Cd1 Cu2 Sn1 Te4 (I-42m, No. 121), iron substitutional on cadmium, 1/4 substitution; HSE06; calculated widest gap near the Fermi level: 0.471 eV; calculated gap between filled and empty levels: 0.471 eV; net spin moment of the cell: 4 μB; largest spin moment on one atom: 3.565 μB